According to r²SCAN+rVV10 shifted to the HSE06 gap, KLiTe in P4/nmm has a RI (long-wavelength limit) of 2.10, a high-frequency dielectric constant of 4.43, a real refractive index (589 nm) of 2.22, a birefringence Δn at long wavelengths of 0.004, an optical birefringence at 589 nm of 0.006 and an Abbe number V_d of 12.

According to r²SCAN+rVV10 shifted to the HSE06 gap, C10H15Cl2CrO in #2 has a RI (long-wavelength limit) of 1.80, a high-frequency dielectric constant of 3.22, a real refractive index (589 nm) of 1.85, a birefringence Δn at long wavelengths of 0.066, an optical birefringence at 589 nm of 0.093 and a photon energy at which the direct absorption coefficient reaches 1 μm⁻¹ of 2.69 eV.

At the r²SCAN+rVV10 shifted to the HSE06 gap level, RbAgCl2 (rubidium silver chloride) in #63 shows a RI (long-wavelength limit) of 1.74, a high-frequency dielectric constant of 3.02, a real refractive index (589 nm) of 1.77, a birefringence Δn at long wavelengths of 0.042, an optical birefringence at 589 nm of 0.043 and an Abbe number V_d of 30.

According to r²SCAN shifted to the HSE06 gap, ordered K0.25Na0.75H in #139 has a RI (long-wavelength limit) of 1.64, a high-frequency dielectric constant of 2.69, a real refractive index (589 nm) of 1.69, a birefringence Δn at long wavelengths of 0.012, an optical birefringence at 589 nm of 0.014 and an Abbe number V_d of 18.

According to r²SCAN shifted to the HSE06 gap, Dy3SbO3 in C2/m has a RI (long-wavelength limit) of 2.84, a high-frequency dielectric constant of 8.05, a real refractive index (589 nm) of 3.11, a birefringence Δn at long wavelengths of 0.592, an optical birefringence at 589 nm of 0.589 and a photon energy at which the direct absorption coefficient reaches 1 μm⁻¹ of 1.60 eV.

At the r²SCAN+U shifted to the HSE06 gap level, Sr3FeNb2O9 (strontium iron niobium oxide) in #2 shows a RI (long-wavelength limit) of 2.20, a high-frequency dielectric constant of 4.85, a real refractive index (589 nm) of 2.53, a birefringence Δn at long wavelengths of 0.097, an optical birefringence at 589 nm of 0.631 and a photon energy at which the direct absorption coefficient reaches 1 μm⁻¹ of 2.06 eV.

At the r²SCAN shifted to the HSE06 gap level, FeGa3 in P42/mnm shows a RI (long-wavelength limit) of 4.22, a high-frequency dielectric constant of 17.8, a real refractive index (589 nm) of 4.59, a birefringence Δn at long wavelengths of 0.044, an optical birefringence at 589 nm of 0.744 and a photon energy at which the direct absorption coefficient reaches 1 μm⁻¹ of 1.59 eV.

At the r²SCAN shifted to the HSE06 gap level, CaAg5F8 (calcium silver fluoride) in #82 shows a RI (long-wavelength limit) of 2.07, a high-frequency dielectric constant of 4.30, a real refractive index (589 nm) of 1.62, a birefringence Δn at long wavelengths of 0.370, an optical birefringence at 589 nm of 0.156 and a photon energy at which the direct absorption coefficient reaches 1 μm⁻¹ of 1.75 eV.

According to r²SCAN shifted to the HSE06 gap, Na3CaB5O10 in #2 has a RI (long-wavelength limit) of 1.54, a high-frequency dielectric constant of 2.37, a real refractive index (589 nm) of 1.55, a birefringence Δn at long wavelengths of 0.048, an optical birefringence at 589 nm of 0.049 and an Abbe number V_d of 70.

According to r²SCAN+rVV10 shifted to the HSE06 gap, NpHCl5 in #15 has a RI (long-wavelength limit) of 1.82, a high-frequency dielectric constant of 3.31, a real refractive index (589 nm) of 1.86, a birefringence Δn at long wavelengths of 0.177, an optical birefringence at 589 nm of 0.192 and an Abbe number V_d of 26.

At the r²SCAN shifted to the HSE06 gap level, SrPu4O12 (strontium plutonium oxide) in #12 shows a RI (long-wavelength limit) of 2.26, a high-frequency dielectric constant of 5.11, a real refractive index (589 nm) of 2.81, a birefringence Δn at long wavelengths of 0.295, an optical birefringence at 589 nm of 0.892 and a photon energy at which the direct absorption coefficient reaches 1 μm⁻¹ of 2.05 eV.

According to r²SCAN shifted to the HSE06 gap, TmScO2Te in #11 has a RI (long-wavelength limit) of 2.44, a high-frequency dielectric constant of 5.96, a real refractive index (589 nm) of 2.59, a birefringence Δn at long wavelengths of 0.155, an optical birefringence at 589 nm of 0.203 and a photon energy at which the direct absorption coefficient reaches 1 μm⁻¹ of 3.21 eV.

At the r²SCAN+U shifted to the HSE06 gap level, CsNa2MnO4 (cesium sodium manganese oxide) in #121 shows a RI (long-wavelength limit) of 1.79, a high-frequency dielectric constant of 3.21, a real refractive index (589 nm) of 1.84, a birefringence Δn at long wavelengths of 0.001, an optical birefringence at 589 nm of 0.000 and an Abbe number V_d of 22.

According to r²SCAN+U shifted to the HSE06 gap, AuCrO2 (gold chromium oxide) in #166 has a RI (long-wavelength limit) of 2.82, a high-frequency dielectric constant of 7.96, a real refractive index (589 nm) of 3.16, a birefringence Δn at long wavelengths of 0.378, an optical birefringence at 589 nm of 0.623 and a photon energy at which the direct absorption coefficient reaches 1 μm⁻¹ of 2.79 eV.

According to r²SCAN shifted to the HSE06 gap, ScAsO3 in R3m has a RI (long-wavelength limit) of 1.92, a high-frequency dielectric constant of 3.69, a real refractive index (589 nm) of 1.96, a birefringence Δn at long wavelengths of 0.089, an optical birefringence at 589 nm of 0.102 and an Abbe number V_d of 33.

According to r²SCAN shifted to the HSE06 gap, Tl2NiPd3Se6 (thallium nickel palladium selenide) in #164 has a RI (long-wavelength limit) of 4.77, a high-frequency dielectric constant of 22.8, a real refractive index (589 nm) of 4.14, a birefringence Δn at long wavelengths of 0.116, an optical birefringence at 589 nm of 0.280 and a photon energy at which the direct absorption coefficient reaches 1 μm⁻¹ of 0.55 eV.